First-principles data

Within HSE, Na on Hf's site in monoclinic HfO2 [P21/c] (charge -2, spin 1/2, about C1 symmetry, nucleus: Na with 7 O at 2.20 to 2.45 Å, part of the defect, 2.36 Å from the atom with the most spin) (remark: this charge is never the stable one; the isotropic part lacks core polarization) is found to have an isotropic ²³Na hyperfine coupling a of 3.86 MHz and an axial ²³Na hyperfine coupling b (A∥ = a + 2b) of 3.41 MHz.